r²SCAN+rVV10 run on monoclinic Pt6Ni2Al(001) (C2/m, monoclinic), film thickness 7.7 Å (remark: doubtful: it includes the strain energy of another functional's geometry) finished: surface energy per unit area = 2.7 J/m2
PBEsol+D3(BJ) run on orthorhombic Cd4ZnSTe4(100) (Imm2, orthorhombic), film thickness 8.9 Å (remark: doubtful: it includes the strain energy of another functional's geometry) finished: surface energy per unit area = 0.5 J/m2
HISS run on monoclinic CaBiO3(010) (P21/c, monoclinic), film thickness 12.0 Å (remark: doubtful: it includes the strain energy of another functional's geometry) finished: surface energy per unit area = 0.4 J/m2
LDA run on orthorhombic NbCo(001) (Pnma, orthorhombic), film thickness 5.0 Å (remark: doubtful: it includes the strain energy of another functional's geometry) finished: surface energy per unit area = 2.9 J/m2
r2SCAN run on Mg6AuZn (I4/mmm), (100) surface, 4.6 Å film finished: surface energy per unit area = 0.8 J/m2
HSE12s run on LaPdGe2Si (I4mm), (100) surface, 6.7 Å film (remark: doubtful: it includes the strain energy of another functional's geometry) finished: surface energy per unit area = 0.9 J/m2
PBEsol run on tetragonal LaRuGe(100) (P4/nmm, tetragonal), film thickness 12.9 Å finished: surface energy per unit area = 1.3 J/m2
optB88-vdW run on tetragonal BaPtGa3(100) (I4mm, tetragonal), film thickness 8.9 Å (remark: doubtful: it includes the strain energy of another functional's geometry) finished: surface energy per unit area = 0.9 J/m2
optB86b-vdW run on Co2MoSi3 (R3m), (11-20) surface, 9.5 Å film (remark: doubtful: it includes the strain energy of another functional's geometry) finished: surface energy per unit area = 2.4 J/m2
PBEsol run on tetragonal TiTaCu(100) (P4/nmm, tetragonal), film thickness 8.0 Å finished: surface energy per unit area = 2.4 J/m2
HISS run on tetragonal ScHf4Zn5(101) (P4/mmm, tetragonal), film thickness 9.6 Å (remark: doubtful: it includes the strain energy of another functional's geometry) finished: surface energy per unit area = 2.0 J/m2
PBEsol run on orthorhombic SrPdNiGa5(010) (Imm2, orthorhombic), film thickness 17.8 Å finished: surface energy per unit area = 1.2 J/m2
BEEF-vdW run on orthorhombic HfMoGe(001) (Pnma, orthorhombic), film thickness 16.5 Å (remark: doubtful: it includes the strain energy of another functional's geometry) finished: surface energy per unit area = 2.2 J/m2
HSE06 run on hcp Ag(10-11), film thickness 6.6 Å (remark: doubtful: it includes the strain energy of another functional's geometry) finished: surface energy per unit area = 0.8 J/m2 [experiment: Ag (Fm-3m): mean surface energy 1.14 J/m² (crystal-vapour)]
SevenNet-0 (machine-learned potential) run on cubic MgPtNiAl(110) (F-43m, cubic), film thickness 4.3 Å finished: surface energy per unit area = 1.3 J/m2
HSEsol run on tetragonal MgAu7Al2(110) (I4/mmm, tetragonal), film thickness 8.5 Å (remark: doubtful: it includes the strain energy of another functional's geometry) finished: surface energy per unit area = 1.1 J/m2
PET-OMat-S (machine-learned potential) run on hexagonal Pd6Ge2Sb(10-10) (P-62m, hexagonal), film thickness 6.2 Å finished: surface energy per unit area = 1.2 J/m2
r2SCAN run on cubic Rb2ReI6(111) (Fm-3m, cubic), film thickness 13.0 Å (remark: not the ground state) finished: surface energy per unit area = 0.1 J/m2
BEEF-vdW run on monoclinic Hf3BSe3(010) (P21/m, monoclinic), film thickness 8.9 Å (remark: doubtful: it includes the strain energy of another functional's geometry) finished: surface energy per unit area = 1.4 J/m2
MS0 run on Pb2STe (R3m), (11-20) surface, 10.6 Å film (remark: doubtful: it includes the strain energy of another functional's geometry) finished: surface energy per unit area = 0.3 J/m2
r2SCAN run on orthorhombic La3InGe(110) (Fmmm, orthorhombic), film thickness 5.8 Å finished: surface energy per unit area = 1.0 J/m2
r2SCAN run on rhombohedral Ta4Mo(0001) (R-3m, rhombohedral), film thickness 14.1 Å finished: surface energy per unit area = 3.5 J/m2
WC run on Mg5Zr4 (I4/mmm), (110) surface, 13.9 Å film (remark: doubtful: it includes the strain energy of another functional's geometry) finished: surface energy per unit area = 2.0 J/m2
optB88-vdW run on monoclinic Pd2Au2AgCu2(001) (C2/m, monoclinic), film thickness 11.8 Å (remark: doubtful: it includes the strain energy of another functional's geometry) finished: surface energy per unit area = 1.5 J/m2
HSE06 run on tetragonal V7Ge(100) (I4/mmm, tetragonal), film thickness 4.2 Å (remark: doubtful: it includes the strain energy of another functional's geometry) finished: surface energy per unit area = 2.4 J/m2
AM05 run on monoclinic SrScAgTe3(010) (P21/m, monoclinic), film thickness 8.5 Å (remark: doubtful: it includes the strain energy of another functional's geometry) finished: surface energy per unit area = 0.5 J/m2
r²SCAN+rVV10 run on orthorhombic Sc7Co2S2(010) (Imm2, orthorhombic), film thickness 6.8 Å finished: surface energy per unit area = 2.2 J/m2
PET-OMat-S (machine-learned potential) run on tetragonal AgCu4Al2(100) (I4/mmm, tetragonal), film thickness 6.0 Å (remark: doubtful: the cells may differ in a second way, such as a distortion that only some of them made, so their differences needn't come from the stated change) finished: surface energy per unit area = 1.4 J/m2
HSE06 run on monoclinic CuInSTe(010) (Cc, monoclinic), film thickness 4.1 Å finished: surface energy per unit area = 0.3 J/m2
HSEsol run on tetragonal Hf3Mn2Pd(110) (P4/mmm, tetragonal), film thickness 9.0 Å (remark: doubtful: it includes the strain energy of another functional's geometry) finished: surface energy per unit area = 1.2 J/m2
HSE06 run on orthorhombic Zr3PtN(110) (Cmcm, orthorhombic), film thickness 6.4 Å (remark: doubtful: it includes the strain energy of another functional's geometry) finished: surface energy per unit area = 2.1 J/m2
PET-OMat-S (machine-learned potential) run on hexagonal Zr3FeAl3Si2(10-10) (P-62m, hexagonal), film thickness 22.8 Å finished: surface energy per unit area = 1.5 J/m2